First-principles data

Task: estimate the r2SCAN with HSE06 band edges result for B on Ge's site in Ca2Ge in Pnma.
Answer: zero phonon line (electron capture at charge 0) 0.40 eV, relaxation energy (electron capture at charge 0) 0.18 eV, mean phonon energy (electron capture at charge 0) 23 meV, lower bound on the Huang Rhys factor (electron capture at charge 0) 7.9 and classical barrier to nonradiative capture (electron capture at charge 0) 0.07 eV

Q: What does r2SCAN with HSE06 band edges give for a gallium-site vacancy in ordered Ga0.5Al0.5P in R3m (remark: further charges may be stable)?
A: The zero phonon line (hole capture at charge -2) is 1.25 eV, the relaxation energy (hole capture at charge -2) is 0.18 eV, the mean phonon energy (hole capture at charge -2) is 29 meV, the lower bound on the Huang Rhys factor (hole capture at charge -2) is 6.2, the classical barrier to nonradiative capture (hole capture at charge -2) is 1.60 eV and the emission peak if radiative (hole capture at charge -2) is 1.07 eV.

Task: estimate the r²SCAN result for the (10-11) surface of Ti2W5 in R-3m (ending in Ti over W).
Answer: surface energy 3.20 J/m2

Task: estimate the r2SCAN with HSE06 band edges result for interstitial oxygen in Ca4 Ni1 O6 in R-3c (in equilibrium with the host's decomposition products) (remark: further charges may be stable).
Answer: formation energy with Fermi level in mid gap 1.79 eV

Task: estimate the r²SCAN result for a (100)-oriented Ba1 Ge3 Ir1 surface in I4mm (outermost layer Ba1 Ge3 Ir1, subsurface Ba1 Ge3 Ir1).
Answer: outer atoms move out from slab middle (Ba) 0.13 Å and outer atoms move out from slab middle (Ir) -0.20 Å

Task: estimate the HSE06 result for interstitial oxygen in Li2 Mg2 O12 S3 in Pbcn.
Answer: transition level above valence band (+1/0) 1.74 eV, transition level below conduction band (+1/0) 6.03 eV, transition level above valence band (0/-1) 4.07 eV, transition level below conduction band (0/-1) 3.70 eV, transition level above valence band (-1/-2) 4.15 eV and transition level below conduction band (-1/-2) 3.62 eV

Task: estimate the r²SCAN result for the (011) surface of Pt3Si in Pnma (ending in Pt over PtSi).
Answer: outer atoms move out from slab middle (Pt) -0.30 Å

Q: What does r²SCAN give for a (210)-oriented Ge1 Ni1 Ta1 surface in Pnma (outermost layer Ge, subsurface Ta)?
A: The work function is 4.60 eV.

Q: What does HSE06 give for an oxygen-site vacancy in O8 Rh1 Sr4 Ta1 in Cmmm (crystallographic site 4i, (x, y, z) = (0, 0.16, 0)) (remark: further charges may be stable)?
A: The transition level above valence band (+2/+1) is 0.75 eV, the transition level below conduction band (+2/+1) is 2.75 eV, the transition level above valence band (+1/0) is 1.51 eV and the transition level below conduction band (+1/0) is 1.99 eV.

Task: estimate the r²SCAN result for a (001)-oriented Fe1 Sc3 Si3 surface in C2/m (outermost layer Sc, subsurface Si).
Answer: work function 3.53 eV

Task: estimate the HSE06 result for an oxygen-site vacancy in O3 Pd1 Se1 in P21/m (crystallographic site 4f, (x, y, z) = (0.3, 0.54, 0.29)).
Answer: transition level above valence band (0/-1) 2.69 eV and transition level below conduction band (0/-1) 0.15 eV

Task: estimate the r²SCAN result for Ti2AlC MAX phase in P63/mmc.
Answer: energy of formation -0.79 eV/atom